Relaxed structures from a DFT study of these cases:
- an As dangling bond (backed by one As, one Ga and one In) with O in place of the As near the interface of Al2O3 on As-terminated In0.5Ga0.5As(001)
- an As dangling bond (backed by one As, one Ga and one In) near the interface of Al2O3 on As-terminated In0.5Ga0.5As(001)

They can include metastable forms and reference structures, such as a clean host or a free molecule. Learned potentials proposed many of the starting structures, and made any amorphous part.

A periodic cell (Al58As55Ga24H3In24O82), relaxed in HSE06:
246
Lattice="11.849 0 0 0 11.7451 0 -0.5169 -0.4714 31.2563" pbc="T T T"
As 0.91 0.74 0.189
As 4.093 4.708 0.181
As 7.96 1.817 0.341
As 10.584 4.818 0.374
H 5.192 5.731 0.43
As 8.288 8.019 0.362
As 0.54 6.547 0.472
As 3.448 9.317 0.636
O 9.387 9.462 0.927
In 11.735 2.724 1.545
In 5.779 8.709 1.549
In 5.705 2.868 1.601
Ga 2.606 11.444 1.58
Ga 8.638 11.26 1.686
Ga 8.95 5.955 1.829
In 11.352 8.681 1.78
Ga 2.536 5.732 1.857
As 10.039 1.231 3
As 4.079 1.277 2.974
As 7.338 4.369 3.037
As 4.145 7.153 3.134
As 1.369 4.091 3.25
As 1.261 10.074 3.186
As 7.208 10.06 3.272
As 10.078 7.245 3.525
Ga 8.644 2.739 4.471
Ga 2.811 2.697 4.633
In 5.674 5.666 4.639
Ga 2.718 8.597 4.589
In 11.562 11.582 4.639
In 5.623 11.653 4.61
In 11.697 5.607 4.748
Ga 8.601 8.672 4.815
As 7.29 1.331 6.05
As 1.385 1.264 6.091
As 4.135 4.169 6.131
As 9.977 4.165 6.079
As 1.412 7.157 6.141
As 4.066 10.114 6.067
As 7.218 7.152 6.166
As 10.014 10.145 6.187
In 5.731 2.742 7.618
In 11.633 2.748 7.553
Ga 2.761 5.672 7.574
Ga 8.637 5.682 7.572
In 11.633 8.626 7.603
In 5.65 8.673 7.604
Ga 2.73 11.551 7.586
Ga 8.639 11.622 7.58
As 10.034 1.304 9.043
As 1.366 4.234 9.035
As 7.282 10.145 9.048
As 4.116 1.268 9.068
As 7.291 4.248 9.084
As 4.094 7.147 9.051
As 10.011 7.154 9.05
As 1.376 10.098 9.078
In 11.627 -0.158 10.528
Ga 2.748 2.775 10.501
Ga 8.695 2.785 10.506
In 11.599 5.676 10.524
Ga 2.735 8.593 10.53
Ga 8.655 8.671 10.519
In 5.674 5.712 10.557
In 5.725 11.583 10.582
As 1.354 1.359 11.973
As 7.333 1.375 12.004
As 4.099 4.213 12.034
As 10.053 4.182 12.029
As 1.33 7.142 11.992
As 7.271 7.202 11.99
As 4.154 10.027 11.976
As 10.047 10.133 12.012
Ga 2.772 -0.171 13.291
Ga 8.634 5.688 13.386
Ga 8.737 -0.047 13.463
In 5.77 2.82 13.541
Ga 2.652 5.648 13.471
In -0.217 8.638 13.491
In -0.188 2.773 13.588
In 5.726 8.624 13.582
As 4.119 1.235 14.787
As 1.401 10.234 14.801
As 3.991 7.099 14.923
As 9.947 7.121 14.855
As 7.381 10.256 14.88
As 7.293 4.401 15.044
As 10.11 1.32 15.13
As 1.36 4.233 15.132
Ga 8.758 8.763 16.293
Ga 2.833 8.852 16.259
In 5.607 -0.209 16.368
Ga 2.764 2.517 16.413
Ga 8.684 2.915 16.459
In 11.505 5.78 16.472
In -0.096 -0.238 16.602
In 5.503 5.713 16.569
As 0.72 7.978 17.477
As 6.559 7.968 17.509
H 8.42 0.314 17.737
As 4.56 3.507 17.75
As 2.117 0.563 17.783
As 7.312 1.351 17.773
As 4.655 9.59 17.85
As 10.618 9.464 17.89
As 9.994 4.511 18.255
H 1.036 7.679 18.928
Al 3.03 3.97 19.455
O 9.632 -0.203 19.749
O 1.433 4.686 19.77
O 6.902 5.926 19.838
Al -0.144 3.775 19.878
Al 6.935 7.871 19.906
O 0.018 1.99 19.975
Al 8.655 5.737 19.988
Al 1.585 1.072 20.084
Al 7.489 1.762 20.202
O 6.965 9.648 20.18
O 4.56 0.373 20.325
O 8.795 7.515 20.403
Al 10.424 1.086 20.516
O 9.15 2.365 20.539
Al 8.363 10.697 20.513
O 2.775 2.509 20.65
O 3.85 5.187 20.565
O 6.124 2.811 20.724
Al 5.667 10.853 20.653
Al 4.525 1.983 20.774
Al 5.5 5.777 20.888
O 7.162 0.188 20.971
Al 2.163 5.862 21.058
O 5.479 7.544 21.097
O 1.146 -0.097 21.29
O 2.667 7.542 21.423
O 11.174 3.891 21.607
O 8.767 4.986 21.618
O 0.426 6.407 21.617
Al 9.859 8.277 21.668
O -0.286 8.909 21.857
O 9.16 9.909 21.882
Al 9.361 3.351 22.035
Al 4.173 8.347 22.026
O 4.772 10.064 22.036
O 10.521 0.781 22.295
O 6.265 5.153 22.413
Al 1.111 7.877 22.396
Al 0.666 10.424 22.379
O 4.442 2.678 22.509
Al 6.206 3.352 22.476
O 2.025 4.784 22.514
Al 0.225 5.006 22.647
O 7.823 2.583 22.672
Al 2.749 3.223 22.768
Al 7.945 5.917 22.936
O 9.289 7.196 22.988
O 1.956 9.425 23.034
Al 9.754 10.889 23.229
Al 11.444 1.879 23.349
O 1.273 2.454 23.322
Al 4.828 11.004 23.602
O 10.134 3.035 23.694
O 4.134 7.75 23.733
O 5.928 0.774 23.78
O 11.427 10.759 23.829
O 8.503 0.063 24.042
O 3.576 0.541 24.136
Al 7.502 1.522 24.05
O 1.266 7.329 24.095
O 7.111 7.074 24.248
O 6.145 3.183 24.331
O -0.368 5.197 24.334
O 8.341 4.882 24.405
O 6.161 10.03 24.387
Al 4.674 1.965 24.464
O 9.069 9.469 24.52
O 3.26 3.318 24.63
Al 8.827 7.747 24.622
Al 2.609 8.598 24.564
Al 5.418 7.209 24.805
Al 9.99 4.325 24.921
O 3.798 9.992 24.86
O 0.009 1.418 25.017
Al 7.74 10.481 24.969
Al 6.706 4.659 25.13
Al 1.561 2.405 25.223
O 5.137 5.504 25.281
Al 0.844 6.126 25.331
Al -0.106 -0.263 25.413
Al 3.055 -0.276 25.682
O 7.925 1.709 25.844
Al 3.623 4.637 25.822
O 2.499 5.922 25.95
O 9.615 7.006 25.943
O 1.389 10.762 25.931
Al 5.356 9.867 26.008
O 2.499 1.322 26.295
O 4.982 2.007 26.287
O 1.024 3.696 26.253
O 5.373 8.109 26.344
O 2.264 8.457 26.318
O 10.359 0.083 26.511
O 9.888 3.49 26.475
Al 9.555 1.705 26.635
O 7.146 10.279 26.603
Al 6.589 2.376 26.81
O 6.842 4.146 26.79
O 0.324 6.741 26.918
O 4.446 11.127 26.888
Al 10.607 7.594 27.238
O 11.181 9.286 27.256
Al 1.171 9.574 27.336
Al 3.534 2.061 27.548
O 3.544 3.881 27.465
Al 2.184 7.006 27.479
Al 1.146 3.683 27.986
Al 10.669 10.849 28.01
Al 5.243 7.649 28.086
Al 9.724 3.747 28.344
O 3.877 6.548 28.255
O 8.474 8.5 28.342
Al 7.743 10.049 28.262
O 9.411 1.968 28.403
Al 6.796 4.9 28.394
O 0.516 11.141 28.368
O 6.943 2.059 28.476
O 1.89 2.155 28.626
O 6.624 6.638 28.551
O -0.455 4.138 28.686
O 1.717 5.331 28.697
O 1.812 8.471 28.655
O 9.096 11.137 28.747
Al 4.788 11.238 28.651
O 8.505 4.973 28.783
O 10.384 6.802 28.828
O 4.732 9.187 28.804
O 4.491 1.357 28.901
Al 3.653 4.915 28.984
O 6.584 11.192 29.001
Al 8.515 6.939 29.139
Al 8.042 0.824 29.234
O 5.467 4.123 29.246
O 3.019 11.065 29.208
Al 1.589 0.479 29.349
Al -0.041 5.778 29.31
Al 3.085 9.302 29.594
Al 5.691 2.368 29.726

A periodic cell (Al58As55Ga24H3In24O82, charge -1, net moment 1 μB), relaxed in HSE06:
246
Lattice="11.849 0 0 0 11.7451 0 -0.5169 -0.4714 31.2563" pbc="T T T"
As 7.915 2.463 0.089
As 0.998 0.717 0.234
As 4.14 4.67 0.177
As 7.856 7.231 0.251
As 10.66 4.78 0.379
H 5.275 5.664 0.397
As 0.598 6.548 0.521
As 3.523 9.318 0.618
O 10.101 10.097 1.091
In 0.039 2.738 1.529
In 5.842 8.583 1.484
In 5.787 2.732 1.603
Ga 2.683 11.41 1.626
Ga 2.621 5.731 1.838
In 11.451 8.726 1.799
Ga 8.89 5.657 1.855
Ga 9.19 11.167 2.159
As 4.132 1.237 3.029
As 10.173 1.404 3.165
As 7.313 4.237 3.183
As 4.2 7.159 3.165
As 7.305 9.999 3.205
As 1.451 4.113 3.278
As 1.361 10.045 3.254
As 10.045 7.188 3.395
Ga 8.673 2.745 4.635
Ga 2.796 8.594 4.639
In 5.725 11.579 4.587
Ga 2.868 2.687 4.653
In 11.694 5.639 4.691
In 5.704 5.665 4.681
In 11.675 11.583 4.691
Ga 8.638 8.598 4.786
As 7.327 1.262 6.11
As 10.047 4.201 6.142
As 1.439 7.132 6.14
As 4.152 10.102 6.107
As 1.461 1.268 6.152
As 4.173 4.157 6.171
As 7.268 7.131 6.206
As 10.059 10.106 6.163
In 5.77 2.715 7.635
In 11.68 2.745 7.584
Ga 2.779 5.652 7.586
Ga 8.688 5.682 7.615
In 11.675 8.61 7.597
In 5.71 8.653 7.637
Ga 2.802 11.536 7.614
Ga 8.697 11.564 7.598
As 4.162 1.257 9.111
As 10.075 1.28 9.055
As 1.404 4.222 9.075
As 7.33 4.227 9.104
As 4.123 7.13 9.063
As 10.056 7.16 9.086
As 1.419 10.079 9.086
As 7.332 10.12 9.091
Ga 2.782 2.76 10.528
Ga 8.729 2.761 10.516
In 11.629 5.664 10.545
Ga 2.769 8.576 10.538
In 11.668 11.568 10.532
In 5.701 5.691 10.561
Ga 8.696 8.656 10.554
In 5.769 11.566 10.605
As 1.381 1.342 11.992
As 7.368 1.363 12.028
As 10.078 4.166 12.046
As 1.362 7.13 12.01
As 7.295 7.183 12.005
As 4.184 10.013 11.992
As 10.083 10.13 12.035
As 4.129 4.203 12.057
Ga 2.797 -0.187 13.303
Ga 8.653 5.67 13.396
Ga 8.768 -0.057 13.481
Ga 2.676 5.635 13.483
In -0.189 8.625 13.499
In -0.168 2.754 13.6
In 5.795 2.807 13.553
In 5.75 8.606 13.592
As 4.138 1.225 14.797
As 1.42 10.221 14.813
As 4.009 7.087 14.935
As 9.965 7.114 14.859
As 7.403 10.244 14.89
As 1.377 4.219 15.142
As 7.309 4.39 15.058
As 10.126 1.313 15.152
Ga 2.85 8.84 16.264
Ga 8.779 8.753 16.301
In 5.626 -0.221 16.371
Ga 2.774 2.501 16.419
Ga 8.694 2.909 16.473
In 11.519 5.771 16.469
In 5.518 5.701 16.578
In -0.084 11.491 16.608
As 0.735 7.964 17.483
As 6.568 7.967 17.505
H 8.424 0.312 17.754
As 2.122 0.549 17.791
As 7.314 1.347 17.78
As 4.557 3.502 17.764
As 10.635 9.449 17.904
As 4.661 9.585 17.851
As 9.978 4.516 18.238
H 1.049 7.664 18.935
Al 3.004 3.98 19.442
O 9.62 -0.222 19.745
O 1.405 4.696 19.744
O 6.873 5.935 19.826
Al -0.168 3.775 19.859
Al 6.91 7.881 19.903
O -0.005 1.989 19.961
Al 8.627 5.744 19.963
Al 1.563 1.073 20.078
Al 7.471 1.768 20.21
O 6.942 9.656 20.183
O 4.546 0.379 20.32
O 8.771 7.516 20.398
Al 10.409 1.071 20.51
O 9.142 2.358 20.52
O 3.818 5.205 20.547
Al 8.346 10.698 20.519
O 2.743 2.515 20.624
Al 4.496 1.995 20.75
O 6.098 2.816 20.706
Al 5.653 10.865 20.667
Al 5.469 5.789 20.875
O 7.15 0.193 20.977
Al 2.126 5.881 21.034
O 5.449 7.555 21.088
O 1.121 -0.095 21.284
O 2.634 7.56 21.403
O 11.143 3.915 21.574
O 8.745 4.991 21.587
O 0.391 6.429 21.591
Al 9.835 8.272 21.665
O -0.319 8.92 21.857
O 9.126 9.895 21.884
Al 9.345 3.358 22.007
Al 4.138 8.362 22.015
O 4.755 10.073 22.044
O 10.504 0.757 22.282
O 6.245 5.16 22.391
Al 1.083 7.89 22.388
Al 0.626 10.438 22.384
O 4.401 2.701 22.48
Al 6.177 3.357 22.455
O 1.983 4.798 22.484
O 7.799 2.583 22.63
Al 0.185 5.026 22.622
Al 2.707 3.24 22.751
Al 7.931 5.919 22.907
O 9.251 7.206 22.992
O 1.921 9.438 23.031
Al 11.415 1.856 23.335
O 1.232 2.459 23.293
Al 9.712 10.837 23.257
Al 4.798 11.021 23.611
O 5.888 0.804 23.725
O 10.114 3.023 23.653
O 4.093 7.768 23.713
O 11.392 10.751 23.845
O 8.464 0.038 24.028
Al 7.483 1.504 23.995
O 3.543 0.554 24.121
O 1.234 7.328 24.076
O 6.112 3.21 24.292
O 11.431 5.212 24.303
O 7.065 7.039 24.253
Al 4.631 1.993 24.422
O 8.335 4.881 24.357
O 6.133 10.085 24.427
O 9.022 9.461 24.528
O 3.207 3.342 24.592
Al 8.777 7.738 24.64
Al 2.568 8.612 24.569
Al 5.361 7.212 24.791
Al 9.965 4.297 24.891
O 3.758 10.009 24.865
O -0.019 1.419 25.004
Al 7.716 10.489 25.028
Al 6.675 4.709 25.062
Al 1.518 2.427 25.203
O 5.081 5.508 25.247
Al 0.813 6.117 25.315
Al -0.142 -0.254 25.428
Al 3.02 -0.25 25.68
O 7.9 1.712 25.768
Al 3.574 4.648 25.802
O 2.47 5.949 25.928
O 1.355 10.784 25.946
O 9.533 7.049 25.999
Al 5.314 9.886 26.037
O 4.917 2.065 26.233
O 0.973 3.74 26.205
O 2.457 1.351 26.272
O 5.306 8.123 26.301
O 2.208 8.476 26.315
O 9.865 3.475 26.441
O 10.31 0.082 26.505
Al 9.497 1.701 26.629
Al 6.549 2.408 26.689
O 6.844 4.164 26.698
O 7.118 10.246 26.659
O 0.286 6.757 26.878
O 4.425 11.185 26.878
Al 10.594 7.584 27.263
O 11.132 9.293 27.291
O 3.428 3.9 27.443
Al 1.126 9.598 27.355
Al 3.488 2.087 27.538
Al 2.133 7.02 27.48
Al 1.135 3.72 27.951
Al 5.206 7.652 28.037
Al 10.612 10.866 28.036
O 3.83 6.57 28.233
O 6.886 2.025 28.315
Al 9.704 3.743 28.318
Al 6.776 4.918 28.293
O 9.375 1.981 28.385
O 6.61 6.645 28.361
Al 7.68 10.058 28.356
O 0.466 11.17 28.379
O 1.839 2.168 28.598
O 8.391 8.524 28.561
Al 4.759 -0.424 28.651
O 11.372 4.138 28.66
O 8.478 4.962 28.718
O 1.668 5.372 28.686
O 1.787 8.5 28.656
O 4.717 9.197 28.746
O 9.033 11.178 28.748
O 10.352 6.787 28.846
O 4.464 1.424 28.889
Al 3.629 4.939 28.973
O 5.4 4.19 29.093
Al 8.449 6.88 29.144
O 6.526 11.224 29.063
Al 7.959 0.87 29.232
O 2.999 11.089 29.183
Al 1.565 0.502 29.353
Al -0.088 5.75 29.375
Al 5.722 2.482 29.631
Al 3.09 9.319 29.572

A periodic cell (Al58As55Ga24H3In24O82, charge -2), relaxed in HSE06:
246
Lattice="11.849 0 0 0 11.7451 0 -0.5169 -0.4714 31.2563" pbc="T T T"
As 7.589 6.891 0.038
As 7.915 2.401 0.108
As 4.126 4.643 0.179
As 1.014 0.726 0.252
H 5.301 5.617 0.317
As 10.712 4.848 0.401
As 0.656 6.603 0.548
As 3.62 9.358 0.64
O 10.159 10.189 1.096
In 6.002 8.551 1.338
In 0.065 2.776 1.519
In 5.797 2.774 1.618
Ga 2.723 11.428 1.624
Ga 8.858 5.781 1.762
In 11.448 8.767 1.798
Ga 2.67 5.759 1.857
Ga 9.198 11.219 2.157
As 4.15 1.264 3.04
As 4.264 7.216 3.124
As 10.202 1.445 3.171
As 7.36 4.277 3.163
As 7.321 10.013 3.173
As 1.391 10.062 3.247
As 1.475 4.139 3.283
As 10.045 7.216 3.377
Ga 8.688 2.78 4.622
In 5.725 5.69 4.642
Ga 2.835 8.605 4.611
In 5.755 11.588 4.563
Ga 2.888 2.712 4.656
In 11.699 5.674 4.663
In 11.703 11.606 4.673
Ga 8.659 8.639 4.764
As 7.348 1.281 6.099
As 10.066 4.232 6.137
As 1.461 7.152 6.122
As 4.174 10.123 6.098
As 1.479 1.289 6.153
As 4.2 4.19 6.162
As 7.289 7.156 6.187
As 10.082 10.136 6.157
In 5.791 2.737 7.615
In 11.695 2.769 7.57
Ga 2.796 5.675 7.569
Ga 8.704 5.713 7.6
In 11.698 8.632 7.574
In 5.731 8.67 7.617
Ga 2.824 11.555 7.602
Ga 8.718 11.59 7.587
As 4.18 1.283 9.103
As 10.091 1.307 9.052
As 1.423 4.243 9.067
As 7.347 4.25 9.095
As 4.14 7.153 9.055
As 10.076 7.187 9.077
As 1.436 10.099 9.08
As 7.351 10.14 9.081
In -0.166 -0.157 10.52
Ga 2.797 2.781 10.518
Ga 8.743 2.784 10.507
In 5.715 5.71 10.548
In 11.643 5.683 10.528
Ga 2.784 8.596 10.527
Ga 8.713 8.677 10.542
In 5.785 -0.159 10.588
As 1.393 1.363 11.987
As 7.38 1.383 12.022
As 10.091 4.189 12.04
As 1.374 7.147 12.001
As 7.31 7.201 11.999
As 4.198 10.036 11.983
As 10.096 10.151 12.031
As 4.142 4.224 12.052
Ga 2.809 -0.17 13.294
Ga 8.663 5.687 13.391
Ga 8.777 -0.039 13.475
In 5.805 2.824 13.545
Ga 2.684 5.652 13.476
In -0.18 8.637 13.487
In -0.161 2.774 13.591
In 5.762 8.627 13.578
As 4.148 1.24 14.793
As 1.428 10.235 14.8
As 4.017 7.111 14.923
As 9.974 7.129 14.859
As 7.413 10.261 14.887
As 10.13 1.335 15.149
As 1.383 4.236 15.139
As 7.318 4.407 15.054
Ga 8.786 8.769 16.298
Ga 2.857 8.858 16.255
In 5.635 -0.205 16.368
Ga 2.782 2.517 16.412
Ga 8.696 2.925 16.477
In 11.521 5.782 16.473
In -0.081 -0.241 16.59
In 5.519 5.721 16.563
As 0.743 7.978 17.478
As 6.574 7.979 17.505
As 4.56 3.532 17.75
H 8.423 0.333 17.766
As 2.119 0.558 17.776
As 7.311 1.367 17.79
As 4.668 9.598 17.846
As 10.644 9.465 17.898
As 9.977 4.527 18.248
H 1.062 7.684 18.93
Al 3.003 3.974 19.438
O 1.402 4.691 19.747
O 9.616 -0.22 19.753
O 6.867 5.934 19.828
Al -0.172 3.776 19.868
Al 6.905 7.878 19.906
O -0.014 1.99 19.959
Al 8.62 5.742 19.98
Al 1.554 1.072 20.064
Al 7.458 1.771 20.228
O 6.94 9.653 20.191
O 4.542 0.369 20.333
O 8.766 7.515 20.402
Al 10.403 1.075 20.52
O 9.131 2.36 20.531
O 3.81 5.199 20.549
Al 8.343 10.697 20.525
O 2.743 2.497 20.574
O 6.076 2.806 20.722
Al 5.651 10.859 20.679
Al 4.475 1.981 20.777
Al 5.461 5.786 20.875
O 7.147 0.19 20.982
Al 2.12 5.873 21.036
O 5.437 7.554 21.081
O 1.109 -0.099 21.271
O 2.625 7.555 21.394
O 11.135 3.915 21.582
O 8.729 4.99 21.605
O 0.383 6.423 21.591
Al 9.827 8.265 21.674
O -0.326 8.915 21.847
O 9.121 9.89 21.888
Al 9.333 3.358 22.022
Al 4.127 8.356 22.017
O 4.749 10.065 22.049
O 10.501 0.765 22.289
O 6.227 5.158 22.39
Al 1.077 7.89 22.379
Al 0.617 10.436 22.378
O 4.37 2.709 22.488
Al 6.158 3.357 22.47
O 1.975 4.804 22.495
O 7.785 2.583 22.639
Al 0.174 5.027 22.633
Al 2.7 3.264 22.823
Al 7.908 5.917 22.931
O 9.248 7.197 22.999
O 1.916 9.436 23.02
O 1.22 2.469 23.313
Al 9.698 10.824 23.27
Al 11.404 1.861 23.35
Al 4.783 11.018 23.616
O 5.87 0.808 23.709
O 10.104 3.031 23.666
O 4.08 7.75 23.707
O 11.381 10.735 23.84
O 8.449 0.034 24.028
Al 7.464 1.5 24.005
O 3.531 0.549 24.132
O 1.218 7.338 24.069
O 7.056 7.063 24.235
O 6.096 3.2 24.302
O 11.42 5.214 24.311
Al 4.621 1.981 24.448
O 8.308 4.879 24.384
O 6.123 10.1 24.433
O 9.014 9.459 24.529
O 3.202 3.336 24.623
Al 8.772 7.734 24.647
Al 2.557 8.606 24.574
Al 5.352 7.192 24.783
Al 9.951 4.303 24.914
O 3.744 9.999 24.857
O -0.026 1.389 25.003
Al 7.708 10.484 25.039
Al 6.665 4.67 25.122
Al 1.498 2.401 25.232
O 5.078 5.492 25.261
Al 0.783 6.149 25.318
Al -0.156 -0.281 25.433
Al 3.01 -0.269 25.69
O 7.874 1.689 25.779
Al 3.561 4.646 25.831
O 2.434 5.927 25.925
O 1.343 10.761 25.947
O 9.541 7.031 25.989
Al 5.304 9.868 26.038
O 4.908 2.044 26.249
O 0.939 3.698 26.228
O 2.45 1.327 26.285
O 5.262 8.113 26.277
O 2.196 8.455 26.321
O 9.847 3.45 26.444
O 10.29 0.06 26.501
Al 9.475 1.679 26.641
Al 6.535 2.377 26.733
O 6.831 4.125 26.748
O 7.115 10.2 26.663
O 0.26 6.763 26.881
O 4.423 11.167 26.874
Al 10.552 7.571 27.302
O 11.119 9.278 27.293
Al 1.113 9.574 27.364
O 3.399 3.877 27.451
Al 2.096 6.991 27.501
Al 3.474 2.063 27.562
Al 1.12 3.696 27.967
Al 5.173 7.619 28.009
Al 10.599 10.846 28.039
O 3.8 6.535 28.227
O 6.595 6.641 28.239
O 6.869 1.946 28.34
Al 9.691 3.714 28.327
O 9.361 1.951 28.392
Al 6.764 4.925 28.356
Al 7.686 9.996 28.359
O 0.449 11.156 28.382
O 8.454 8.476 28.526
O 1.831 2.142 28.607
O 11.36 4.096 28.677
O 8.482 4.937 28.716
O 1.639 5.351 28.695
O 1.767 8.476 28.667
O 4.688 9.166 28.722
Al 4.748 11.272 28.655
O 9.022 11.138 28.753
O 4.452 1.379 28.902
O 10.363 6.753 28.881
Al 3.62 4.907 28.99
O 5.374 4.128 29.075
O 6.518 11.15 29.07
Al 8.462 6.86 29.227
O 2.975 11.055 29.162
Al 7.939 0.807 29.257
Al 1.557 0.48 29.359
Al -0.112 5.698 29.431
Al 3.075 9.292 29.58
Al 5.711 2.439 29.653

A periodic cell (Al58As55Ga24H3In24O82, charge +1, net moment 1 μB), relaxed in HSE06:
246
Lattice="11.849 0 0 0 11.7451 0 -0.5169 -0.4714 31.2563" pbc="T T T"
As 0.929 0.718 0.231
As 7.962 2.153 0.233
As 4.114 4.756 0.189
As 8.424 7.756 0.26
As 10.628 4.793 0.351
H 5.21 5.793 0.39
As 0.583 6.52 0.388
O 9.577 9.053 0.649
As 3.743 9.506 0.778
In 6.192 8.89 1.27
In 0.022 2.805 1.525
In 5.638 3.002 1.65
In 11.357 8.6 1.693
Ga 2.59 11.549 1.738
Ga 2.528 5.792 1.812
Ga 8.984 5.851 1.858
Ga 8.435 0.384 1.971
As 4.061 7.418 2.931
As 4.1 1.357 3.039
As 7.312 4.442 3.091
As 10.149 1.582 3.181
As 1.175 10.099 3.156
As 7.382 10.261 3.153
As 1.417 4.189 3.27
As 10.083 7.254 3.502
In 5.672 -0.062 4.607
Ga 8.642 2.944 4.64
In 5.662 5.905 4.551
Ga 2.673 8.71 4.579
In 11.574 -0.07 4.658
Ga 2.838 2.809 4.676
In 11.714 5.686 4.768
Ga 8.704 8.798 4.774
As 4.071 10.188 6.049
As 1.407 1.358 6.096
As 7.293 1.407 6.067
As 4.172 4.347 6.082
As 1.427 7.244 6.143
As 7.238 7.32 6.109
As 10.01 4.314 6.177
As 10.048 10.248 6.207
Ga 2.758 -0.097 7.588
Ga 8.644 -0.035 7.606
In 11.653 2.82 7.595
In 5.74 2.874 7.596
Ga 2.779 5.772 7.586
Ga 8.632 5.833 7.59
In 11.663 8.716 7.621
In 5.658 8.768 7.609
As 4.135 1.381 9.048
As 1.388 4.325 9.04
As 10.046 1.376 9.062
As 7.302 4.354 9.076
As 4.116 7.233 9.056
As 10.02 7.269 9.065
As 1.407 10.191 9.079
As 7.289 10.23 9.057
In 11.642 -0.09 10.545
Ga 2.759 2.857 10.511
Ga 8.7 2.872 10.509
In 11.602 5.758 10.527
Ga 2.752 8.675 10.537
Ga 8.661 8.762 10.545
In 5.73 -0.063 10.579
In 5.679 5.788 10.574
As 1.369 1.431 11.975
As 7.345 1.453 12.005
As 4.111 4.281 12.043
As 10.063 4.256 12.029
As 1.341 7.217 11.988
As 7.284 7.272 11.998
As 4.173 10.107 11.97
As 10.062 10.204 12.029
Ga 2.779 -0.111 13.293
Ga 8.639 5.75 13.398
Ga 8.742 0.019 13.473
Ga 2.655 5.714 13.473
In -0.209 8.692 13.507
In -0.184 2.835 13.59
In 5.775 2.879 13.554
In 5.732 8.688 13.586
As 4.127 1.282 14.789
As 1.419 10.285 14.805
As 4.002 7.155 14.922
As 9.96 7.168 14.87
As 7.39 10.306 14.884
As 10.121 1.374 15.128
As 1.368 4.289 15.13
As 7.303 4.45 15.052
Ga 8.767 8.811 16.303
Ga 2.84 8.893 16.272
In 5.608 -0.172 16.371
Ga 2.766 2.566 16.406
Ga 8.692 2.955 16.465
In 11.51 5.815 16.489
In -0.09 -0.197 16.598
In 5.5 5.75 16.569
As 0.732 8.013 17.48
As 6.57 7.992 17.512
H 8.426 0.335 17.716
As 4.564 3.533 17.746
As 2.126 0.603 17.775
As 7.32 1.374 17.758
As 10.633 9.505 17.897
As 4.676 9.621 17.862
As 10.002 4.502 18.248
H 1.055 7.727 18.932
Al 3.018 3.934 19.457
O 9.588 -0.25 19.75
O 1.417 4.64 19.777
O 6.885 5.887 19.834
Al -0.157 3.724 19.875
Al 6.918 7.825 19.913
O -0.001 1.935 19.982
Al 8.641 5.697 19.982
Al 1.574 1.026 20.09
Al 7.47 1.722 20.19
O 6.939 9.593 20.208
O 4.505 0.321 20.334
O 8.784 7.47 20.399
Al 10.4 1.03 20.509
O 9.136 2.317 20.53
Al 8.326 10.652 20.526
O 3.831 5.137 20.585
Al 5.621 10.795 20.63
O 2.759 2.478 20.686
O 6.099 2.765 20.718
Al 4.509 1.928 20.786
O 7.116 0.148 20.945
Al 5.485 5.725 20.889
Al 2.142 5.811 21.073
O 5.457 7.489 21.103
O 1.142 -0.157 21.286
O 2.641 7.489 21.444
O 11.154 3.842 21.601
O 8.748 4.935 21.608
O 0.405 6.356 21.636
Al 9.843 8.227 21.665
O -0.302 8.856 21.867
O 9.14 9.857 21.884
Al 9.346 3.302 22.022
Al 4.152 8.288 22.034
O 4.743 10.006 22.035
O 10.505 0.711 22.287
O 6.252 5.097 22.416
Al 1.086 7.818 22.424
Al 0.657 10.368 22.378
O 4.432 2.61 22.52
Al 6.191 3.297 22.471
O 2 4.722 22.523
Al 0.203 4.947 22.65
O 7.806 2.525 22.657
Al 2.722 3.149 22.721
Al 7.932 5.863 22.928
O 9.27 7.143 22.984
O 1.931 9.365 23.063
Al 9.747 10.833 23.223
Al 11.425 1.808 23.343
O 1.255 2.377 23.311
Al 4.81 10.938 23.597
O 10.117 2.968 23.679
O 4.113 7.693 23.744
O 5.911 0.707 23.768
O 11.418 10.705 23.832
O 8.486 -0.006 24.03
Al 7.488 1.452 24.024
O 3.557 0.467 24.137
O 1.239 7.268 24.131
O 6.131 3.115 24.329
O -0.385 5.127 24.341
O 7.098 7.009 24.259
Al 4.651 1.899 24.439
O 8.329 4.82 24.393
O 6.142 9.968 24.396
O 9.054 9.408 24.539
O 3.239 3.247 24.619
Al 8.814 7.688 24.62
Al 2.588 8.533 24.586
Al 5.403 7.152 24.806
Al 9.971 4.253 24.905
O 3.78 9.928 24.879
O -0.016 1.363 25.022
Al 7.722 10.423 24.974
Al 6.688 4.602 25.108
Al 1.552 2.346 25.203
O 5.12 5.444 25.275
Al -0.112 -0.324 25.413
Al 0.831 6.035 25.351
Al 3.033 -0.343 25.687
O 7.925 1.633 25.817
Al 3.609 4.566 25.801
O 9.62 6.942 25.93
O 2.496 5.862 25.957
Al 5.333 9.815 26.013
O 1.369 10.695 25.963
O 1.022 3.642 26.24
O 2.473 1.256 26.289
O 4.964 1.909 26.269
O 5.355 8.056 26.347
O 2.249 8.394 26.354
O 10.359 0.006 26.523
O 9.881 3.412 26.455
Al 9.551 1.628 26.611
O 7.117 10.253 26.617
Al 6.577 2.295 26.757
O 6.822 4.061 26.759
O 4.404 11.042 26.929
O 0.321 6.644 26.968
Al 10.598 7.529 27.228
O 11.18 9.211 27.287
O 3.543 3.8 27.445
Al 1.164 9.508 27.372
Al 3.53 1.981 27.526
Al 2.192 6.933 27.483
Al 1.141 3.595 27.975
Al 10.661 10.78 28.025
Al 5.241 7.57 28.071
Al 9.719 3.669 28.307
O 3.869 6.48 28.259
O 8.42 8.425 28.329
Al 7.722 9.984 28.271
O 9.396 1.894 28.383
O 6.915 1.964 28.426
Al 6.779 4.803 28.357
O 0.51 11.061 28.419
O 6.612 6.538 28.488
O 1.885 2.074 28.627
O -0.463 4.067 28.658
O 8.486 4.871 28.746
O 1.732 5.23 28.688
O 1.81 8.386 28.705
Al 4.773 11.164 28.683
O 10.342 6.719 28.794
O 9.081 11.069 28.758
O 4.464 1.282 28.912
O 4.729 9.083 28.851
Al 3.641 4.837 28.956
Al 8.48 6.829 29.063
O 6.57 11.12 29.054
Al 8.033 0.765 29.21
O 5.444 4.048 29.223
Al -0.044 5.728 29.217
O 3.02 10.966 29.293
Al 1.595 0.41 29.374
Al 3.09 9.193 29.626
Al 5.681 2.309 29.675
